First-principles data

crystal; space group; case; functional; lowest zone-center optical phonon frequency (negative if imaginary) [1/cm]
Ta₃WCN₂; Imm2; -; PET-OMAD-S (machine-learned potential); 80.99
CdSnSeTe; -; freestanding sheet, biaxially strained in plane by +1%; PET-OMat-S (machine-learned potential); 23.45
Nb₃CAs; Cmcm; -; DFT-PBEsol; 78.26
NbCo₂Pb; Fm3̄m; -; MACE-MPA-0 (machine-learned potential); 111.5